With r2SCAN+D3(BJ), we obtain for a neutral Sb vacancy (V<sub>Sb</sub>) (site 2 of 3) in ScSb<sub>3</sub>Se<sub>4</sub>Te<sub>2</sub> in Cm (30-atom supercell) (remark: doubtful: the moment doesn't fit the electron count, so bands are partly filled on this k-mesh) a calculated largest gap near E<sub>F</sub> of 0.586 eV and a calculated E<sub>gap</sub> (HOMO-LUMO) of 0.000 eV.
Calculations on vacancy-ordered double perovskite Rb<sub>2</sub>PdCl<sub>6</sub> in Fm-3m with vdW-DF yield a calculated band gap of 1.1 eV.
With GGA-PBE, we obtain for the (100) surface of HfTi<sub>2</sub> in C2/m (21.2-Å-thick slab) a mean nearest-neighbour (NN) spacing of 2.885 angstrom, a vertical distance between the film's topmost and bottommost nuclei of 20.42 angstrom and a shortest nearest-neighbor distance of 2.807 angstrom.
With vdW-DF-C09, we obtain for the (100) surface of Pt<sub>2</sub>GeSi in Pmma (4.9-Å-thick slab) a density of states within about 0.2 eV of the Fermi energy of 0.173 states/eV per atom.
With GGA-PBEsol, we obtain for the (100) surface of Ga<sub>2</sub>Al<sub>3</sub>Sb<sub>5</sub> in C2 (9.7-Å-thick slab) a specific surface energy of 0.8 J/m².
Calculations on a 2D form of ReSSe in P-3m1 (thickness 1 layer) with PBE+D3(BJ) yield a heat of formation of -0.2 eV per atom.
Calculations on a 2D form of NbSSe in R3m (4 ML) with PBE+D3(BJ) yield a density of states within about 0.2 eV of the Fermi energy of 0.888 states/eV per atom.
With DFT-LDA, we obtain for a neutral C vacancy (site 2 of 2) in C in R-3m (36-atom cell) (remark: doubtful: the moment doesn't fit the electron count, so bands are partly filled on this k-mesh) a net spin magnetisation per cell of 1.472 μ_B and a largest atomic spin magnetic moment of 0.347 μ_B.
With GGA-PBEsol, we obtain for TiTaVSi<sub>6</sub> in P2 a density of states within about 0.4 eV of the Fermi energy of 0.319 states/eV per atom.
Calculations on substitutional In on the Si site (In<sub>Si</sub>) in 2H-SiC (1 of 18 replaced) with DFT-LDA (remark: doubtful) yield a net spin magnetisation per cell of 0.000 μ_B and a largest atomic spin magnetic moment of 0.000 μ_B.
Calculations on TiHfTaNbO<sub>8</sub> in P-1 with AM05 yield a net spin moment of 0.1 μB/atom.
With rSCAN, we obtain for Mg3ZnCd2S3Se3 in P31m (remark: doubtful: it includes the strain energy of another functional's geometry) a heat of formation of -1.2 eV per atom.
Calculations on the (0001) surface of Sn in P6<sub>3</sub>/mmc (7.7 Å film with H-terminated surfaces) with RPBE yield a CBM depth below vacuum of 4.3 eV.
With GGA-PBEsol, we obtain for the (10-11) surface of Pt2Cu3 in R-3m (4.6 Å film) a mean nearest-neighbour (NN) spacing of 2.450 angstrom, a vertical distance between the film's topmost and bottommost nuclei of 3.605 angstrom and a shortest nearest-neighbor distance of 2.413 angstrom.
With GGA-PBE, we obtain for Ga<sub>2</sub>PSb in Pmn2<sub>1</sub> an atomic volume of 25 Å³ per atom.
Calculations on Al substituting for Ca in CaMgF4 in I41md (1 in 4) with r²SCAN yield a substitution energy of 4.6 eV.